Computed values

clean Ir(111) surface, Br atom (bonded to H, and to Ir of the surface) of intact adsorbed HBr, coverage 0.98 per nm² by RPBE ΔSCF on r2SCAN+rVV10 geometries (remark: not checked against measurements; at best metastable, as a reacted form is lower) → core-level Br 3d5/2 binding-energy shift (relative to Br bonded to H in gaseous HBr, after adding the adsorbate-free surface's work function) -1.55 eV